DFT results

We ran a hydrogen-like model (on r2SCAN's band mass) on a Mo_Y center in Y₅ScN₆ [C2/m] (remark: a hydrogen-like estimate) and found that its donor level below the CBM (HSE06) is 0.00 eV and its HSE06 trap depth of the deepest defect level, relative to the nearest band edge is 0.01 eV.
We ran r2SCAN meta-GGA on a Feᵢ center in Sc₄In₂O₉ [P-3c1] and found that its E_b of one added Fe atom is -4.48 eV, its excess volume of the cell with one added Fe atom over the pristine cell is 8.5 Å^3 and its Fe-induced change in net cell magnetic moment (one atom added) is 2 μB.